DFT results

F6PdSr in Fm-3m, under biaxial strain of +1% in the (001) plane
functional: DFT (LDA)
ΔE vs. the undeformed cell: 1.378 meV atom⁻¹
half-trace of the in-plane stress tensor (compression negative): 1.563 GPa

TlGa3O4Cl4 in Fmm2
functional: r²SCAN+D4
directionally averaged hole effective mass (harmonic mean): 1.895 m0
ω_max(Γ) of the simulation cell: 722.5 1/cm

CuS in P63mc, under biaxial strain of +2.4% in the (0001) plane, other dimensions fixed
functional: DFT-r2SCAN
avg. NN distance r_NN: 2.265 Å
minimum distance from S to its nearest neighbors: 2.257 Å
longest S bond length in the first coordination shell: 2.282 Å

Au2Li2S4Ti in I-42m
functional: r²SCAN+D3(BJ)
mean electronic dielectric constant ε_∞: 6.564
directionally averaged long-wavelength refractive index: 2.562

SrNiTeO6 in P312
functional: DFT-PBEsol
remark: without LO-TO splitting
top zone-centre optical mode: 676 1/cm

GaIn2P3 in I-4m2, 4 GPa
functional: DFT-r2SCAN
ΔV/V: -4.758 %

C2CaCu in Amm2
functional: DFT-PBEsol
B_0: 102 GPa

C5GeSi5Sn in P3m1, under biaxial strain of -0.8% in the (0001) plane
functional: DFT-PBEsol
calculated bandgap: 0.00 eV

CuRh4 in I4/m
functional: PBEsol+DMFT
max. long-lived d moment (PM state): 0.129 Bohr magnetons
largest instantaneous d-shell magnetic moment: 1.299 Bohr magnetons
m*/m_band: 1.214

LaPt3Zn2 in P6/mmm
functional: HSEsol
atomic volume: 17.6 Å3/atom

CsO in Cmce, uniaxial [010] strain of +2.25%
functional: GAM
ΔE vs. the undeformed cell: 1.056 meV atom⁻¹
σ (uniaxial, tension positive): 0.604 GPa

CdCu2GeS3Se in Cm
functional: DFT-r2SCAN
directionally averaged hole effective mass (harmonic mean): 0.304 m0

Al2PtTi in P4/mmm
functional: EAM (force field)
remark: doubtful: it relaxed to a cell whose proportions differ from the given one's by over 8%
B_0: 125 GPa

Cu3Sc3Se8Si in P-4
functional: evGW@r²SCAN
calculated minimum direct energy gap: 2.729 eV

AgPS in Pnma, under biaxial strain of -1.2% in the (001) plane
functional: PET-OMAD-S (machine-learned potential)
ΔE vs. the undeformed cell: 1.441 meV atom⁻¹
half-trace of the in-plane stress tensor (compression negative): -0.954 GPa

Ag2BaGeSSe3 in P1
functional: r²SCAN+D3(BJ)
directionally averaged hole effective mass (harmonic mean): 0.428 m0

HfS in P63/mmc
functional: DFT-r2SCAN
atomic volume: 16.8 Å3/atom

O6SrV2 in C2/m
functional: DFT-PBEsol
shear modulus (VRH average): 19.65 GPa
Young's modulus (Voigt–Reuss–Hill average): 47.39 GPa
ν_VRH: 0.206
longitudinal wave speed c_L in a polycrystal: 4.048 km s⁻¹
transverse acoustic velocity v_T in polycrystalline form: 2.464 km s⁻¹

InGa2AlSb4 in R3m
functional: DFT-PBEsol
single-crystal elastic constant C44: 23.92 GPa
ν_VRH: 0.272
Vickers hardness predicted by an empirical model: 3.983 GPa
longitudinal wave speed c_L in a polycrystal: 3.997 km s⁻¹
transverse acoustic velocity v_T in polycrystalline form: 2.235 km s⁻¹
Debye temperature (elastic): 237.9 K

Pt4SiGe3 in Cm
functional: PET-OMAD-S (machine-learned potential)
shear modulus (VRH average): 40.25 GPa
Young's modulus (Voigt–Reuss–Hill average): 110.5 GPa
ν_VRH: 0.372
longitudinal wave speed c_L in a polycrystal: 3.950 km s⁻¹
transverse acoustic velocity v_T in polycrystalline form: 1.782 km s⁻¹
Debye temperature (elastic): 233.6 K

Al2CdSe4 in Cccm
functional: TPSS
remark: doubtful: it includes the strain energy of another functional's geometry
E_f: -0.71 eV/atom

O3SnSr in C2/m, lattice fixed to that of CaSnO3
functional: G0W0+BSE
refractive index at λ = 589 nm from the Bethe–Salpeter equation: 1.933

MgIn2SeS3 in P1, +3.6% uniaxial strain along [100], other dimensions held
functional: r²SCAN0+SOC
calculated minimum direct energy gap: 3.581 eV

GaGeLaPt2 in I4mm
functional: DFT-PBEsol
atomic volume: 19.1 Å3/atom

CsMg4P3 in P4/mmm
functional: r²SCAN0
calculated bandgap: 2.83 eV

Al4CuIr2 in R-3m
functional: DFT-PBEsol
min. optical phonon freq. at Γ (imag. as negative): 70.82 1/cm

CoGaRe2 in F-43m
functional: DFT (LDA)
DOS near E_F (about ±0.2 eV): 0.605 states/eV per atom
mean carrier speed at the Fermi energy: 2.771 10⁵ m/s
spin polarization near E_F: -1.45 %
largest atomic spin magnetic moment: 1.254 Bohr magnetons

S2TeZn3 in I212121
functional: DFT-r2SCAN
remark: without LO-TO splitting
top zone-centre optical mode: 323 1/cm

SrLaAgSn in F-43m
functional: DFT-PBEsol
DOS near E_F (about ±0.2 eV): 0.527 states/eV per atom
mean carrier speed at the Fermi energy: 3.211 10⁵ m/s
shear modulus (VRH average): 23.12 GPa
Young's modulus (Voigt–Reuss–Hill average): 59.80 GPa
single-crystal elastic constant C11: 72.62 GPa
single-crystal elastic constant C12: 35.95 GPa

ZrAg5O3 in P31m
functional: DFT-PBEsol
atomic volume: 14.8 Å3/atom

Al8CuIr3 in P422
functional: DFT-PBEsol
E_f: -0.50 eV/atom

Hf2Ag in I4/mmm, on the lattice of Ti2Ag
functional: DFT-r2SCAN
DOS near E_F (about ±0.2 eV): 0.558 states/eV per atom
mean carrier speed at the Fermi energy: 4.799 10⁵ m/s
Drude plasma energy ħω_p averaged over directions: 5.000 eV
intraband plasma energy for polarisation parallel to the basal plane: 4.663 eV
c-axis unscreened plasma energy: 5.612 eV
orientationally averaged ρλ figure of merit: 12.07 10⁻¹⁶ Ω m²